C22H32N2O5 (space group P1) was studied in r²SCAN+rVV10, where its nitrogen 2p occupation number per atom equals 3.8 and its VBM-referenced center of mass of the occupied N 2p partial DOS equals -4.71 eV. Within DFT-r2SCAN, SrAcTcN₄ (space group P2₁/m, monoclinic) is found to have an actinium 6d occupation number per atom of 1.3, a VBM-referenced center of mass of the occupied Ac 6d partial DOS of -2.19 eV, an actinium 5f occupation number per atom of 0.4, a VBM-referenced center of mass of the occupied Ac 5f partial DOS of -1.60 eV, a technetium 4d occupation number per atom of 4.6 and a VBM-referenced center of mass of the occupied Tc 4d partial DOS of -3.95 eV. CoPt2Zn (space group Cmmm) was studied in DFT-r2SCAN, where its cobalt 3d occupation number per atom equals 7.6, its band center ε_3d − E_F of occupied Co states equals -2.63 eV, its platinum 5d occupation number per atom equals 9.2, its band center ε_5d − E_F of occupied Pt states equals -3.53 eV, its zinc 3d occupation number per atom equals 10 and its band center ε_3d − E_F of occupied Zn states equals -7.35 eV. MgAg6Au5 (space group C2/m) was studied in DFT-r2SCAN, where its silver 4d occupation number per atom equals 9.9, its band center ε_4d − E_F of occupied Ag states equals -4.81 eV, its gold 5d occupation number per atom equals 9.8 and its band center ε_5d − E_F of occupied Au states equals -4.46 eV. Ba₃InZr₂O₉ (space group P3̄m1, trigonal) was studied in DFT-r2SCAN, where its zirconium 4d occupation number per atom equals 1.9, its band center ε_4d − E_F of occupied Zr states equals -2.55 eV, its oxygen 2p occupation number per atom equals 5.1 and its band center ε_2p − E_F of occupied O states equals -1.49 eV. YZn₃Ga₂ (space group C2/m, monoclinic) was studied in DFT-r2SCAN, where its yttrium 4d occupation number per atom equals 2.3, its band center ε_4d − E_F of occupied Y states equals -2.47 eV, its zinc 3d occupation number per atom equals 10, its band center ε_3d − E_F of occupied Zn states equals -7.88 eV, its gallium 4s occupation number per atom equals 1.3 and its band center ε_4s − E_F of occupied Ga states equals -7.19 eV. Mg3RhIr2Ga3 (space group P-62m) was studied in DFT-r2SCAN, where its rhodium 4d occupation number per atom equals 8.5, its band center ε_4d − E_F of occupied Rh states equals -2.71 eV, its iridium 5d occupation number per atom equals 8.4, its band center ε_5d − E_F of occupied Ir states equals -2.53 eV, its gallium 4s occupation number per atom equals 1.3 and its band center ε_4s − E_F of occupied Ga states equals -6.87 eV. Within r²SCAN+U, NiMoO(PO₄)₂ (space group Pnma, orthorhombic) is found to have an oxygen 2p occupation number per atom of 4.9 and a VBM-referenced center of mass of the occupied O 2p partial DOS of -3.69 eV. CsNaHg₂F₈ (space group P1̄, triclinic) was studied in DFT-r2SCAN, where its cesium 5p occupation number per atom equals 6.0, its VBM-referenced center of mass of the occupied Cs 5p partial DOS equals -5.23 eV, its mercury 5d occupation number per atom equals 9.5, its VBM-referenced center of mass of the occupied Hg 5d partial DOS equals -5.20 eV, its fluorine 2p occupation number per atom equals 5.6 and its VBM-referenced center of mass of the occupied F 2p partial DOS equals -2.26 eV. C₈H₆O₅Pb (space group P2₁/c, monoclinic) was studied in r²SCAN+rVV10, where its carbon 2p occupation number per atom equals 2.6, its VBM-referenced center of mass of the occupied C 2p partial DOS equals -4.30 eV, its oxygen 2p occupation number per atom equals 4.8 and its VBM-referenced center of mass of the occupied O 2p partial DOS equals -3.01 eV. Within DFT-r2SCAN, CoAuSe₂ (space group R3̄m, rhombohedral) is found to have a cobalt 3d occupation number per atom of 7.7, a band center ε_3d − E_F of occupied Co states of -2.13 eV, a gold 5d occupation number per atom of 9.6, a band center ε_5d − E_F of occupied Au states of -3.73 eV, a selenium 4p occupation number per atom of 4.5 and a band center ε_4p − E_F of occupied Se states of -4.16 eV. Within r²SCAN+rVV10, CrNbSe4 (space group P-6m2) is found to have a chromium 3d occupation number per atom of 4.9, a band center ε_3d − E_F of occupied Cr states of -2.19 eV, a niobium 4d occupation number per atom of 4.1, a selenium 4p occupation number per atom of 4.3 and a band center ε_4p − E_F of occupied Se states of -2.84 eV. Within r²SCAN+rVV10, Y3SbAs2 (space group P-3m1) is found to have an yttrium 4d occupation number per atom of 1.9, an antimony 5s occupation number per atom of 1.5, a band center ε_5s − E_F of occupied Sb states of -8.98 eV, an antimony 5p occupation number per atom of 3.9, a band center ε_5p − E_F of occupied Sb states of -2.06 eV and an arsenic 4s occupation number per atom of 1.5. YNi₅Ga₇ (space group Imm2, orthorhombic) was studied in DFT-r2SCAN, where its gallium 4p occupation number per atom equals 2.3 and its band center ε_4p − E_F of occupied Ga states equals -4.10 eV. Within DFT-r2SCAN, ScAuZn (space group Immm, orthorhombic) is found to have a scandium 3d occupation number per atom of 2.0, a band center ε_3d − E_F of occupied Sc states of -2.06 eV, a gold 5d occupation number per atom of 9.6, a band center ε_5d − E_F of occupied Au states of -5.04 eV, a zinc 3d occupation number per atom of 10 and a band center ε_3d − E_F of occupied Zn states of -7.41 eV. cinnabar (HgS) (space group P3221) was studied in r²SCAN+rVV10, where its mercury 5d occupation number per atom equals 9.9, its VBM-referenced center of mass of the occupied Hg 5d partial DOS equals -6.37 eV, its sulfur 3p occupation number per atom equals 5.0 and its VBM-referenced center of mass of the occupied S 3p partial DOS equals -2.39 eV.